L12 Ni3Mn(111) slab, 4.0 Å film; PBEsol; density of states within about 0.2 eV of the Fermi level: 1.188 states/eV per atom; spin polarisation near the Fermi level: -50.73 %; largest spin moment on one atom: 3.476 μB
GaN, (001) film, about 8 Å thick; r2SCAN; electron affinity: 4.10 eV